Q: What does r2SCAN shifted to the HSE06 gap give for orthorhombic KSr₂GaO₄ in Cmcm, No. 63?
A: The refractive index na at 589 nm is 1.80, the refractive index along the b axis at 589 nm is 1.78 and the nc(589 nm) is 1.77.